First-principles data

Task: estimate the HSE03 result for a neutral vacancy on the Co sublattice (V(Co)) in MnIr2Co (No. 123) (32 atoms/cell).
Answer: net magnetic moment of the simulation cell (spin only) 43.2 Bohr magnetons and max. atomic spin moment ms 3.916 Bohr magnetons

Q: What does DFT (PBEsol) give for the neutral Hf self-interstitial (Hf(i)) in ordered HfSnS2.5Se1.5 (No. 156) (48 atoms/cell) (remark: doubtful)?
A: The net magnetic moment of the simulation cell (spin only) is 0.357 Bohr magnetons and the max. atomic spin moment ms is 0.049 Bohr magnetons.

Q: What does DFT (PBEsol) give for a neutral vacancy on the Zr sublattice (V(Zr)) in Cs2ZrCl6 (cesium zirconium chloride) (No. 225) (36 atoms/cell)?
A: The net magnetic moment of the simulation cell (spin only) is 2 Bohr magnetons and the max. atomic spin moment ms is 0.293 Bohr magnetons.

Q: What does WC give for a N-on-O substitution (N(O)) (site 1 of 3) in La2Si2O7 (lanthanum disilicate) (No. 12) (1/21 substitution)?
A: The net magnetic moment of the simulation cell (spin only) is 1 Bohr magnetons and the max. atomic spin moment ms is 0.823 Bohr magnetons.

Q: What does rSCAN give for a neutral Cu interstitial in InGa6AlN8 (F-43m) (32-atom cell) (remark: doubtful)?
A: The net magnetic moment of the simulation cell (spin only) is 0.143 Bohr magnetons and the max. atomic spin moment ms is 0.007 Bohr magnetons.

Task: estimate the TASK result for a Hg-on-Na substitution (Hg(Na)) (site 2 of 2) in Na2SrSnI6 (No. 146) (1/6 substitution).
Answer: net magnetic moment of the simulation cell (spin only) 1 Bohr magnetons and max. atomic spin moment ms 0.389 Bohr magnetons

Q: What does DFT (r2SCAN) give for a Ge-on-As substitution (Ge(As)) in AsOF (No. 14) (1/8 substitution)?
A: The net magnetic moment of the simulation cell (spin only) is 1 Bohr magnetons and the max. atomic spin moment ms is 0.163 Bohr magnetons.

Q: What does DFT (PBEsol) give for a Bi-on-S substitution (Bi(S)) (site 3 of 4) in RbNbS3 (No. 8) (1/18 substitution)?
A: The net magnetic moment of the simulation cell (spin only) is 1 Bohr magnetons and the max. atomic spin moment ms is 0.302 Bohr magnetons.